Sb2SeTe2 (space group R3m) by PBE+D3(BJ) => length of lattice vector a 4.193 Å, c 29.09 Å, crystal density 6.496 g/cm3, average nearest-neighbor distance 2.953 Å, mean spacing of neighbouring layers 9.697 Å
InGaSn4P2 (space group P-6m2) by DFT (PBEsol) => length of lattice vector a 3.826 Å, c 14.76 Å, crystal density 6.403 g/cm3, average nearest-neighbor distance 2.803 Å, avg. distance from Ga to its 6 NNs 2.877 Å
CoPtNi (space group I4mm) by DFT (PBEsol) => length of lattice vector a 2.623 Å, c 10.57 Å, crystal density 14.29 g/cm3, average nearest-neighbor distance 2.494 Å, shortest interatomic contact 2.440 Å
BaRh2 (space group Fd-3m) by DFT (r2SCAN) => length of lattice vector a 7.866 Å; vs measured: a = 7.852 Å (C15)
TaSnSe4 (space group P-3m1) by r2SCAN+D3(BJ) => length of lattice vector a 3.665 Å, c 12.45 Å
Sn3S2Se4 (space group Cm) by PBE+D3(BJ) => length of lattice vector a 13.56 Å, length of lattice vector b 3.779 Å, c 8.843 Å, crystal density 5.549 g/cm3, average nearest-neighbor distance 2.652 Å, β (conventional cell) 103.5 °
Ta2NbC3 (space group I4/mmm), N incorporated on the C sublattice (next to 4 Nb and 2 Ta), on 1 of 15 sublattice sites by DFT (PBE) => length of lattice vector a 3.165 Å, c 13.44 Å, mean distance between the dopant and its 6 nearest neighbours 2.279 Å, per-atom volume change ΔV/V0 -0.217 %
WNb2 (space group P-3m1), biaxially strained by +1% in the (0001) plane ({111} in cubic notation) by DFT (PBE) => length of lattice vector a 4.647 Å, c 2.784 Å